Simulation summary

HSE06 (partly with r²SCAN force constants) + T-matrix and Boltzmann transport predicts that substitutional yttrium in cubic diamond (C) (charge state q = 0, spin S = 1/2, defect density 1×10²⁰ cm⁻³) (remark: the same calculation in r2SCAN missed its lab check; leaves out scattering by the defect's spin or reorientation; from a small supercell, whose images affect the defect strongly; rough, as an atom is too loosely held to be harmonic) has a mean phonon-defect scattering rate (4 THz) of 130 ns⁻¹, a mean phonon-defect scattering rate (6 THz) of 430 ns⁻¹, a mean phonon-defect scattering rate (8 THz) of 60 ns⁻¹, a mean phonon-defect scattering rate (12 THz) of 99 ns⁻¹, a mean phonon-defect scattering rate (16 THz) of 180 ns⁻¹ and a mean phonon-defect scattering rate (24 THz) of 150 ns⁻¹.
r²SCAN+rVV10 gives HfO₂, tetragonal, S.G. P42/nmc, cation sites 6.25% Y and 6.25% Ta (Hf₂₈Y₂Ta₂O₆₄ SQS supercell, one configuration, matched to the polar phase's (001) plane at 0% biaxial strain, own lowest-energy orientation) (remark: the tetragonal cell is distorted, and is tetragonal only on average) a mean Bader charge of Y of 2.26 e, a mean Bader charge of Hf of 2.74 e, a mean Bader charge of Ta of 3.01 e and a mean Bader charge of O of -1.36 e.
rev-vdW-DF2 gives Mo in place of one Si atom 0.4 Å below the Sc-terminated ScSi(010) surface (axes c < a < b) (remark: this method missed its lab check on pure metals; run without spin, though it may be magnetic) a substitution energy (Mo taken from solid Mo, Si returned to solid Si) of 2.99 eV and a segregation energy (from the like site 5.4 Å deep, negative if this site is favored) of -0.23 eV.
PBEsol (partly with r²SCAN force constants) + T-matrix and Boltzmann transport gives Zr on Si's site in diamond cubic Si in Fd-3m (neutral, Zr relaxed off the site, 1e20 defects/cm³) (remark: the same calculation in r2SCAN missed its lab check; from a small supercell, whose images affect the defect strongly) a mean phonon-defect scattering rate from the mass change alone (1 THz) of 0.19 ns⁻¹, a mean phonon-defect scattering rate from the mass change alone (1.5 THz) of 1.3 ns⁻¹, a mean phonon-defect scattering rate from the mass change alone (2 THz) of 6.8 ns⁻¹, a mean phonon-defect scattering rate from the mass change alone (3 THz) of 150 ns⁻¹, a mean phonon-defect scattering rate from the mass change alone (4 THz) of 54 ns⁻¹ and a mean phonon-defect scattering rate from the mass change alone (6 THz) of 42 ns⁻¹.